orthorhombic In<sub>4</sub>SbBi<sub>3</sub> [Pmma] / PBE+D3(BJ) / calculated electronic band gap: 0.00 eV
orthorhombic TaW [Cmmm] / PBE / calculated electronic band gap: 0.00 eV
rhombohedral MgZnNI [R3m], 16 GPa / HSE06+D3(BJ) / calculated electronic band gap: 0.96 eV
cubic Na<sub>2</sub>S / GW (G₀W₀@PBE) / calculated electronic band gap: 4.08 eV
monoclinic MoS<sub>2</sub> [P2<sub>1</sub>/m] / HSEsol / calculated electronic band gap: 0.00 eV
K2Au4CdS4 [Ibam], +0.5% biaxial strain in the (010) plane / PBE+D3(BJ) / calculated electronic band gap: 2.01 eV [measured: unstrained K2Au4CdS4 (orthorhombic): band gap = 2.79 eV]
cubic ScAg<sub>2</sub>Mg [Fm-3m], (110) in-plane biaxial strain of -3.6%, no out-of-plane cell relaxation / PBEsol / calculated electronic band gap: 0.00 eV
tetragonal Sr<sub>2</sub>ZrHfO<sub>6</sub> [I4/m] / PBE0@PBE / calculated electronic band gap: 6.46 eV
rhombohedral LiBiO<sub>3</sub> [R-3c], (0001) in-plane biaxial strain of -3%, no out-of-plane cell relaxation / PBE / calculated electronic band gap: 0.87 eV [measured: unstrained LiBiO3 (Pccn): optical gap = 1.7 eV (diffuse reflectance)]
cubic CsBi<sub>2</sub> [Fd-3m] / r²SCAN+D4 / calculated electronic band gap: 0.00 eV [measured: band gap = 0 eV (a metal, no gap)]
orthorhombic In<sub>7</sub>P<sub>5</sub>As<sub>2</sub> [Imm2], Imm2-type order, 29% pairs of dissimilar atoms / PBEsol / calculated electronic band gap: 0.16 eV
trigonal ScCu<sub>2</sub>InO<sub>4</sub> [P-3m1] / GW (G₀W₀@PBE) / calculated electronic band gap: 1.77 eV